Calculated properties

Task: estimate the RPBE result for WO3 [P4/nmm] (remark: doubtful: it includes the strain energy of another functional's geometry).
Answer: energy difference ΔE with respect to the P-421m phase 5.82 meV/atom